Computed values

We ran r2SCAN meta-GGA on Ca2Zn3In (Cm) and found that its unit-cell parameter a is 10.72 angstrom, its lattice constant b is 4.580 angstrom and its lattice constant c is 7.396 angstrom.
When sulfur replacing chlorine (SCl) (6-fold site) in Cs$_2$ScCl$_5$ (P4/mmm) (on 1 of 20 sublattice sites) is calculated with HSE06 hybrid DFT (remark: doubtful: it includes the strain energy of another functional's geometry), the energy of substitution is 2.97 eV.